Computed values

ZrPd2In (space group P4/mmm) by r2SCAN+SOC -> density of states within about 0.2 eV of the Fermi level 0.556 states/eV per atom, mean Fermi velocity 3.940 10⁵ m/s
ZnAlPSe (space group R3m) by optPBE-vdW -> bulk modulus 68 GPa
NbAsO5 (space group P4/nmm) by r²SCAN -> density 4.509 g/cm³, mean distance to the nearest neighbour 1.708 Å, lattice constant a 6.698 Å, lattice constant c 4.068 Å, mean distance from the As site to its 4 nearest neighbours 1.680 Å
PtFePdNi (space group P2/m) by HISS -> magnetic moment 1.21 μB per atom
K2PbZn2S4 (space group C2/m) by SevenNet-l3i5 (machine-learned potential) -> shear modulus (Hill average) 10.75 GPa, Young's modulus (Hill average) 28.20 GPa, Poisson's ratio (Hill average) 0.312, longitudinal speed of sound in a polycrystal 3.205 km/s, transverse speed of sound in a polycrystal 1.675 km/s, elastic Debye temperature 187.8 K
MoS2 (space group P-6m2) by r2SCANh -> calculated band gap 1.80 eV
Al3Sc2In2N7 (space group I4/mmm), +1.5% biaxial strain in the (001) plane by r²SCAN -> strain normal to the (001) plane -1.151 %
Zr2Ti2Cr3N7 (space group R3m) by PET-OMat-S (machine-learned potential) -> volume 10.0 Å³ per atom
Be8HfTa3 (space group Fmmm) by PET-MAD-S 1.6 (machine-learned potential) (remark: without LO-TO splitting) -> highest zone-center phonon 707 cm⁻¹
Ta2CrAg (space group P4/mmm) by RPA@r2SCAN -> formation energy 0.26 eV per atom
Nb2Co5NiAl4 (space group I4/mmm) by r2SCAN+rVV10 -> volume 12.1 Å³ per atom
PtAgCuAl5 (space group P3m1) by OFR2 -> density of states within about 0.2 eV of the Fermi level 0.253 states/eV per atom